[r2SCAN+rVV10] amorphous SiO2 with 4.1 OH per nm², reaction O-[C4H12NSi]* + Ti(NMe2)4 → O-Ti(NMe2)3* + [C4H12NSi]NMe2 (Ti(NMe2)4 = tetrakis(dimethylamido)titanium) at a full inhibitor layer of bis(dimethylamino)dimethylsilane (bound by SiMe2(NMe2)2 + H* → SiC4H12N* + C2H7N; 2.1 per nm²), less one molecule per cell,, 1.45 nm² cell (remark: not checked against measurements; a higher saddle may lie on the way; an unconfirmed saddle; one patch of a glass that a learned potential made; the reference layer relaxed to a lower form; the slab has a lower form): ΔE‡ relative to the separated reactants = 0.67 eV, activation barrier from the adsorbed state = 1.43 eV